Within HSE06 on r2SCAN+rVV10 geometries, an unsupported (001) nanosheet comprising 6 cationic layers of orthorhombic Pca21-Hf₀.₅Zr₀.₅O₂ (polar axis c, Hf and Zr in alternate planes, 1×2 cell, with 1 × (OH⁻ added on the positive face and H⁺ added on the negative face) per 53 Å² cell) (remark: not checked against measurements; sensitive to the arrangement of H; the k-mesh can miss a band edge) is found to have a depth of the bulk conduction band minimum below the vacuum level of the positive polar face of 3.12 eV and a bulk-referenced electron affinity (negative polarization face) of 2.03 eV.

a free-standing (011) film of 8 cation layers cut from monoclinic (P21/c) ZrO2 (with 3 × (O replaced by NH) on each face per 38 Å² cell) was studied in r2SCAN+rVV10 (remark: not checked against measurements; sensitive to the arrangement of H; the k-mesh can miss a band edge), where its EA (bulk band edge, mean of both faces) equals 1.51 eV.

Within HSE06 on r2SCAN+rVV10 geometries, a free-standing (100) film of 6 cation layers cut from antipolar orthorhombic (Pbca) HfO2 (indexed on a 10.0 × 5.2 × 5.0 Å cell, 1×2 cell, bare) (remark: not checked against measurements; the k-mesh can miss a band edge) is found to have an EA (bulk band edge, mean of both faces) of 2.63 eV.